First-principles data

At the DFT-r2SCAN level, a Zn atom (bonded to 3 O and 1 H; to 3 O without the defect; 1.73 Å from the defect) at an O vacancy holding one H (charge -1; as H on metal; the missing O was bonded to 4 Zn; nearest metals Zn at 1.6 Å, Zn at 1.7 Å, Zn at 1.7 Å, Zn at 2.2 Å and Zn at 3.5 Å) in amorphous gallium-zinc oxide (1:5 Ga:Zn) (remark: not checked against measurements; a learned potential made the glass; metals trap two of the electrons, and in HSE06 such forms are almost never as stable as charge +1; without the cell's charged background, about 0.2 eV higher per unit of positive charge; with the core hole its sign may differ) shows a Zn 1s BE shift (initial state only) vs. mean Zn BE of the defect-free film of 0.18 eV and a Zn 1s binding energy shift in the initial-state approximation, relative to the same atom without the defect of -0.47 eV.